## CaY2Ag6 (P6/mmm)
r2SCAN meta-GGA results
interband ε2 (0.5 eV): 74
interband ε2 (0.75 eV): 51
interband ε2 (1 eV): 34
interband ε2 (1.25 eV): 24
interband ε2 (1.5 eV): 17
interband ε2 (2 eV): 9.5

## Sr5AuZn2 (I4/mcm, No. 140)
r2SCAN meta-GGA results
interband ε2 (3 eV): 2.5
interband ε2 (5 eV): 3.6

## ordered RuTe0.5Se1.5 (Pm, No. 6)
r2SCAN+rVV10 results
interband ε2 (0.5 eV): 6.0
interband ε2 (0.75 eV): 7.4
interband ε2 (1 eV): 12
interband ε2 (1.25 eV): 24
interband ε2 (1.5 eV): 23
interband ε2 (2 eV): 18

## Au8Ga (Immm, No. 71)
r2SCAN meta-GGA results
interband ε2 (0.5 eV): 141
interband ε2 (0.75 eV): 47
interband ε2 (1 eV): 20
interband ε2 (1.25 eV): 11
interband ε2 (1.5 eV): 8.1
interband ε2 (2 eV): 4.9